Simulation summary

- AlH3(N(CH3)3) on Rh(111) with 11.9 Al nm⁻² preadsorbed, 1.01 nm² cell: rev-vdW-DF2 (remark: this method missed its lab check on clean surfaces; the search may have missed a lower arrangement of the layer) adsorption energy E_ads (negative = bound) -1.72 eV
- gaseous Ge(O)H, name: hydridooxogermanium: G0W0@ωB97X-D3(BJ)//ωB97X-D3(BJ) (remark: not checked against measurements) binding energy of occupied level 7 counted down from the HOMO, degenerate levels counted once 16.6 eV, binding energy of occupied level 8 counted down from the HOMO, degenerate levels counted once 17.4 eV, binding energy of occupied level 9 counted down from the HOMO, degenerate levels counted once 27.8 eV, binding energy of occupied level 10 counted down from the HOMO, degenerate levels counted once 28.8 eV
- bare (-111) surface of monoclinic ZrO2, surface O atom (bonded to 3 Zr, and to O of the adsorbate; 0.6 Å below the adsorbate-free surface's top heavy atom) beside adsorbed atomic O, coverage 0.75 per nm²: r2SCAN+rVV10 O-Zr bond length (min) 2.26 Å, maximum O–Zr bond length 2.29 Å, length of the O–O bond to the adsorbate 1.48 Å
- amorphous oxide with a metal composition of In:Ga:Zn = 1:1:2, Zn atom (bonded to 4 O; 3.51 Å from the defect) at an O vacancy (charge 0; the missing O was bonded to 2 In and 2 Zn; nearest metals Zn at 1.6 Å, In at 1.9 Å, In at 2.4 Å, Zn at 2.6 Å and Ga at 3.3 Å): r2SCAN meta-GGA (remark: such values missed their lab check; a learned potential made the glass) nuclear quadrupole coupling constant C_Q of ⁶⁷Zn -17.4 MHz, quadrupolar asymmetry 0.62
- gallium arsenide (GaAs) (No. 216), Ge on Ga's site at the As core of the perfect 60° dislocation, Burgers vector 1/2⟨110⟩, line along ⟨110⟩, glide plane (111), core structure: glide set, with a 5/7 ring and a single period, one defect per 16.0 Å of line: r2SCAN meta-GGA nearest-neighbor distance of Ge at the dislocation core, charge state +1 2.40 Å, q_Löwdin(Ge) at the dislocation core, defect charge q = +1 0.25 e, core-centre distance of the minimum-energy site, charge +1 2.9 Å, Voronoi excess volume, before segregation, of its most favourable core site at charge +1 -6.3 %
- hydroxylated β-Ga2O3(010), with 5.8 terminal OH and 5.8 bridging OH per nm², reaction O-H* + WF6 → O-WF5* + HF (first ligand exchange), 1.37 nm² cell: transition-state theory on ωB97M-V//r2SCAN+rVV10 (remark: r2SCAN+rVV10 missed its lab check on barriers; a higher saddle may lie on the way; a lower path may exist; a more strongly bound state lies off this path) log k (base 10, s⁻¹) referenced to the adsorbed state, T = 100 °C 4.6, log k (base 10, s⁻¹) referenced to the adsorbed state, T = 200 °C 6.3, log k (base 10, s⁻¹) referenced to the adsorbed state, T = 300 °C 7.3, log k (base 10, s⁻¹) referenced to the adsorbed state, T = 400 °C 8.1
- InMe3 adsorbed on GaN(0001), with H on three in four of the top Ga atoms, coverage 0.95 per nm², intact: r2SCAN+rVV10 (remark: not checked against measurements; the slab has an unscreened polarization field; at best metastable, as a reacted form is lower in r2SCAN+rVV10; a bond of the surface opens) adsorption energy (negative if bound) -1.53 eV
- clean Si(100)-p(2×2) with buckled dimers, C atom (in C4H12NSi; bonded to 2 H, N and C; one of 2 alike) of reacted SiH2(NEt2)2 (split into C4H12NSi (on Si) and C4H10N (on Si)), coverage 0.42 per nm²: r2SCAN ΔSCF on r2SCAN+rVV10 geometries (remark: not checked against measurements; other products may be lower) ΔEB(C 1s) relative to gas-phase bis(diethylamino)silane (C bonded to 2 H, N and C) 0.00 eV, initial-state part of the C 1s shift (relative to C bonded to 2 H, N and C in gaseous SiH2(NEt2)2) 1.78 eV, final-state (screening) part of the C 1s shift (relative to C bonded to 2 H, N and C in gaseous SiH2(NEt2)2) -1.78 eV
- hafnon (hafnium silicate), titanium replacing hafnium, net spin 1 μB at charge +1 and 0 μB at charge 0: DD-r2SCAN mass-weighted displacement ΔQ between charge states +1 and 0 3.40 amu^½ Å, largest atomic displacement between the +1 and 0 charge states 0.37 Å
- monoclinic HfO2 (P21/c), C on O's site next to Si on Hf's site, on the O site with 4 Hf neighbours at a mean 2.20 Å, net spin 0 μB at charge +2 and 1 μB at charge +1, in a metastable form at charge +2: HISS (remark: it has rearranged away from the named sites; one charge is never the lowest (negative U); the host also self-traps holes; such values missed their lab check) PL FWHM (0 K, hole capture, initial charge +1) 0.57 eV
- Mg- and Nb-codoped o-Hf0.5Zr0.5O2 (Pca2₁), Mg at 6.25% and Nb at 12.5% of the cation sublattice, stress-free, one quasi-random Hf13Zr13Nb4Mg2O64 cell: r2SCAN meta-GGA (remark: not checked against measurements) average high-frequency dielectric constant ε∞ 4.99
- an O vacancy near the interface of amorphous La2O3 on amorphous HfO2, 0.5 Å into the amorphous HfO2 from interface 1, at a site bonded to 2 Hf + 2 La: HSE06 hybrid DFT (remark: one site in one model) spin-only total magnetic moment of the supercell, charge state -1 1 μB, minimum Hf–Hf distance across the vacancy (q = -1) 3.24 Å, Hirshfeld spin population of the most spin-polarized atom, Hf, charge state -1 0.23 μB
- bare rutile TiO2(110), Cl atom (bonded to Ti of the surface) of the adsorbed product of the step TiCl4 → TiCl3* + Cl*, coverage 0.87 per nm²: r2SCAN ΔSCF on r2SCAN+rVV10 geometries (remark: not checked against measurements; the product may have lower forms) chemical shift ΔEb of the chlorine 2p3/2 binding energy relative to chlorine bonded to titanium in TiCl4 vapour -2.09 eV, Cl 2p3/2 BE shift, initial-state part (reference: Cl bonded to Ti in gas-phase TiCl4) -0.58 eV, electronic relaxation part of the chlorine 2p3/2 XPS shift, referenced to Cl attached to Ti in TiCl4 vapour -1.51 eV
- a-InGaZnO4 obtained at a quenching rate of 270 K ps⁻¹, O atom (of a hydroxyl; neighbours Ga at 1.92 Å (which has 4 O), Zn at 2.17 Å (4 O), In at 2.19 Å (6 O); H at 0.989 Å; 0.99 Å from the defect) at interstitial H (charge +1; as a hydroxyl; nearest metals Ga at 2.4 Å, Zn at 2.6 Å, Ga at 2.6 Å, In at 2.7 Å and In at 2.7 Å), 1 eV broadening, energy scale calibrated to ZnO's measured peak: r2SCAN with a full core hole (remark: such values missed their lab check; a learned potential made the glass) O K-edge onset energy (σ = 0.25 Mb) 534.00 eV, normalized first moment of the O K-edge XAS spectrum over 528–548 eV 539.93 eV, O K-edge XAS peak position (1st of 3 peaks) 535.7 eV, position of the 2nd of 3 oxygen K-edge absorption peaks 537.3 eV, E_peak (O K-edge absorption, peak 3 of 3) 539.8 eV
- h-boron nitride (No. 194), vacancy–nitrogen complex (V(B)–N(B)), at the measured lattice, charge +1, spin 1, about C2v symmetry, nucleus: N with 1 N at 1.36 Å and 2 B at 1.44 to 1.45 Å, 1.36 Å from the atom with the most spin, mean of 2 alike: HSE06 hybrid DFT nitrogen-14 hyperfine interaction tensor eigenvalue closest to zero -3.38 MHz, intermediate-magnitude principal value of the ¹⁴N hyperfine tensor -4.00 MHz, ¹⁴N hyperfine A-tensor eigenvalue with the largest absolute value 4.14 MHz, core spin-polarisation contribution to the ¹⁴N Fermi contact term -2.19 MHz
- atomic H adsorbed on Si-terminated C54-TiSi2(111) precovered with 13.9 H per nm², 1.36 nm² cell: r2SCAN+rVV10//rev-vdW-DF2 (remark: the same calculation in rev-vdW-DF2 missed its lab check on clean surfaces; the surface itself rearranges; may include a further rebuilding of the surface) formation energy E_f with respect to gaseous H2 -0.23 eV, ΔE_ads relative to the clean surface (positive = weaker adsorption) 0.08 eV
- bare Ta(110), ordered monolayer of the alkyne C20H38 (R-C≡CH → RCC* + ½ H2, R = octadecyl), 5.21 molecules per nm², 2 per cell: rev-vdW-DF2 (remark: this kind of calculation missed its lab check; such tilts were far too large) average cant angle of the tails, measured from the surface normal 23.5 °
- clean niobium (110) surface, ordered monolayer of the phosphonic acid C6H7O3P (R-PO(OH)2 → RPO3H* + ½ H2, R = phenyl), 3.72 molecules per nm², 2 per cell: rev-vdW-DF2 (remark: this kind of calculation missed its lab check; such tilts were far too large; a ring has leant over, and binds through its carbons; a proton has passed between the heads, so the equation gives their average form) average cant angle of the tails, measured from the surface normal 69.5 °
- a-InZnO (In:Zn = 1:2), In atom (neighbours O at 2.10, 2.10, 2.12, 2.23 and 2.24 Å; nearest metal Zn at 2.98 Å; 2.97 Å from the defect) at an O vacancy (charge +2; the missing O was bonded to 2 In and 2 Zn; nearest metals Zn at 2.2 Å, Zn at 2.7 Å, In at 2.8 Å, In at 3.0 Å and Zn at 3.1 Å): r2SCAN ΔSCF (remark: not checked against measurements; a learned potential made the glass; without the cell's charged background, about 0.2 eV higher per unit of positive charge) indium 3d core-level binding energy minus its mean value in the film without defects 0.13 eV
- Sn interstitial in a-TaB2, relaxed from the largest voids, mean over sites: PBEsol on r2SCAN geometries (remark: the same calculation in r2SCAN missed its lab check; a learned potential made the glass; other atoms move most in some hops; single hops understate the barrier to diffusion) minimum single-hop barrier 2.66 eV, transition-state solution energy for the easiest hop, relative to bulk tin 6.17 eV
- titanium silicon carbide (Ti3SiC2) (No. 194), magnesium diffusion by exchange with a vacancy, on Si's site, paired with a vacancy of Si: PBEsol on r2SCAN geometries (remark: the same calculation in r2SCAN missed its lab check; diffusion in real samples may be far faster) Ea for diffusion, equilibrium cv, vs. bulk Si 3.61 eV
- LaCl3(10-10), reaction La(C2H5)3* → La vacancy + La(C2H5)3(g) at a top La atom (originally bonded to 8 Cl), 1.96 nm² cell: r2SCAN+rVV10 (remark: not checked against measurements) energy cost of releasing the etch product from the surface into the gas phase 3.97 eV
- the reaction CH3N(C)CHCH(O)N(CH2)CH3* → CH3N(C)CHCH(O)N(CH)CH3* + H* on Co(0001): rev-vdW-DF2 (remark: not checked against measurements) surface reaction energy ΔE, each adsorbate in its own cell -0.07 eV
- a-Sc2O3, one He atom, at one cell's bottleneck, in a ring of 4 Sc and 4 O atoms, centred 1.5 Å from the nearest atom of the undisturbed glass, closest contact He to O 2.04 Å: transition-state theory on r2SCAN+rVV10 (remark: not checked against measurements; a learned potential made the glass; uncertain by an order of magnitude or more; a real film may be far more permeable) log10 of that cell's dilute-gas permeability in mol/(m s Pa) at 25 °C -37.3, log10 of that cell's dilute-gas permeability in mol/(m s Pa) at 200 °C -28.5, log10 of that cell's dilute-gas permeability in mol/(m s Pa) at 400 °C -24.1
- amorphous In-Ga-Zn oxide (In:Ga:Zn = 2:1:2), In atom (neighbours O at 2.06, 2.06, 2.19 and 2.22 Å; H at 1.85 and 2.37 Å; nearest metal In at 3.12 Å; 1.85 Å from the defect) at an O vacancy holding two H (charge 0; as two H on metals; the missing O was bonded to 1 In, 1 Ga and 1 Zn; nearest metals Ga at 1.7 Å, Zn at 2.1 Å, In at 2.2 Å, Zn at 3.4 Å and Ga at 3.5 Å): r2SCAN meta-GGA (remark: such values missed their lab check, which had only other elements; a learned potential made the glass) C_Q (e²qQ/h) of ¹¹⁵In 388 MHz, quadrupolar asymmetry 0.48
- a-GeSe, reaction Ge-Se + H2 → Ge-H + H-Se of one molecule with one Ge-Se bond, at one 2.53 Å bond picked for a low transition state, with the attacked Ge bonded to 2 Se and 1 Ge, and the leaving Se to 2 Ge at an angle of 99° to the bond: rev-vdW-DF2 on r2SCAN+rVV10 geometries (remark: the same calculation in r2SCAN+rVV10 missed its lab check on reaction energies; a learned potential made the glass) reaction energy relative to the gas-phase molecule and the pristine glass (negative = exothermic) 0.77 eV
- HCOOH* → HCOO* + H* on Mo(110) precovered with 2.7 N(CH3)2/nm², 1.12 nm² cell: harmonic transition-state theory on r2SCAN+rVV10//rev-vdW-DF2 (remark: the same calculation in rev-vdW-DF2 missed its lab check on clean surfaces' barriers; any barrier to entering the layer is left out) base-10 logarithm of the reaction probability per incident gas molecule at 300 °C, if not blocked by the layer 0.0
- otherwise H-covered Ge(110), reaction Si3H8(g) → Si3H7* + H* (dissociative adsorption) at two bonded surface atoms (bare Ge and bare Ge), 1.36 nm² cell: HSE06-D3(BJ)//r2SCAN+rVV10 (remark: r2SCAN+rVV10 missed its lab check on barriers; a lower path may exist) ΔE‡ (from the adsorbed state) 0.89 eV, apparent barrier referenced to separated reactants 0.14 eV, Ea,rev 2.19 eV, overall activation energy, largest rise from any state to a later one 0.89 eV
- amorphous oxide with a metal composition of In:Ga:Zn = 5:1:6, O atom (bonded to 1 In, 1 Ga and 1 Zn; 3.88 Å from the defect) at an O vacancy holding one H (charge +1; as H on metal; the missing O was bonded to 2 In and 2 Zn; nearest metals Zn at 1.7 Å, In at 2.0 Å, In at 2.6 Å, Zn at 2.8 Å and Zn at 3.0 Å): LAK on r2SCAN geometries (remark: such values missed their lab check; a learned potential made the glass) nuclear quadrupole coupling constant C_Q of ¹⁷O 4.54 MHz
- amorphous oxide with a metal composition of In:Ga:Zn = 10:1:1, O atom (bonded to 4 In; 3.41 Å from the defect) (the higher in coupling of 2 such) at an O vacancy (charge +2; the missing O was bonded to 2 In and 1 Zn; nearest metals Zn at 2.2 Å, In at 2.3 Å, In at 2.9 Å, Ga at 3.0 Å and In at 3.6 Å): HSE06 on r2SCAN geometries (remark: such values missed their lab check; a learned potential made the glass) nuclear quadrupole coupling constant C_Q of ¹⁷O 3.14 MHz
- sapphire (aluminum oxide), yttrium–calcium complex (Y(Al)–Ca(Al)), in its lowest form at each charge: HSE06 hybrid DFT (remark: the supercell may bias an open shell's anisotropy; not checked against measurements) Fermi level above EV at which the stable charge state changes between 0 and -1, for a hydrostatic volume change of -1.5% 1.210 eV, Fermi level above EV at which the stable charge state changes between 0 and -1, for a hydrostatic volume change of +1.5% 1.177 eV, (0/-1) charge transition level above the VBM at -2% biaxial strain in the (001) plane 1.221 eV, (0/-1) charge transition level above the VBM at +2% biaxial strain in the (001) plane 0.985 eV, (0/-1) charge transition level above the VBM at -1% strain under uniaxial stress along [100], most favorable defect orientation 1.206 eV, (0/-1) charge transition level above the VBM at +1% strain under uniaxial stress along [100], most favorable defect orientation 1.174 eV
- the gas-phase abstraction Sc(Me-amd)Cp2 + H → Sc(CH3NC(CH2)NCH3)Cp2 + H2, Me-amd: N,N'-dimethylacetamidinate: transition-state theory with Eckart tunneling on PW6B95-D3(BJ)//ωB97X-D3(BJ) (remark: not checked against measurements) log₁₀ of the second-order rate constant (cm³ molecule⁻¹ s⁻¹) in the infinite-pressure limit at 100 °C -14.2, log₁₀ of the second-order rate constant (cm³ molecule⁻¹ s⁻¹) in the infinite-pressure limit at 200 °C -13.6, log₁₀ of the second-order rate constant (cm³ molecule⁻¹ s⁻¹) in the infinite-pressure limit at 300 °C -13.2, log₁₀ of the second-order rate constant (cm³ molecule⁻¹ s⁻¹) in the infinite-pressure limit at 400 °C -12.8